Computed values

| Compound | Space group | Case | Functional | Remark | Eem for hole capture at q = -3 (vertical, if radiative) [eV] | Vertical photoionization energy for hole emission from charge state -2 [eV] |
|---|---|---|---|---|---|---|
| monoclinic ZrO2 | P21/c | Pd on Zr's site, net spin 0 μB at charge -2 and 1 μB at charge -3 | DD-r2SCAN | the host also self-traps holes; such values missed their lab check | 3.12 | 5.78 |